hydroxylated (0001) surface of hexagonal La2O3 with 10.0 OH groups per nm², Cl atom (in Cl3Ti; bonded to Ti, and to La of the surface; accepting 2 H bonds from O; one of 2 alike) of the adsorbed product of the step O-H* + TiCl4 → O-TiCl3* + HCl, θ = 0.83 nm⁻² by r²SCAN ΔSCF on r²SCAN+rVV10 geometries (remark: not checked against measurements; one of several forms of this termination; the surface is metastable, as it has a lower form; the product may have lower forms) -> Cl 2p3/2 binding-energy shift excluding final-state relaxation, relative to Cl bound to Ti in gaseous TiCl4 -3.00 eV
p(2×2) asymmetric-dimer reconstruction of clean Ge(100), Cl atom (in Cl3Ti; bonded to Ti; Cl-Ti 2.17 Å) of the adsorbed product of the step TiCl4 → TiCl3* + Cl*, θ = 0.78 nm⁻² by r²SCAN ΔSCF on r²SCAN+rVV10 geometries (remark: not checked against measurements; the product may have lower forms) -> Cl 2p3/2 binding-energy shift excluding final-state relaxation, relative to Cl bound to Ti in gaseous TiCl4 -0.50 eV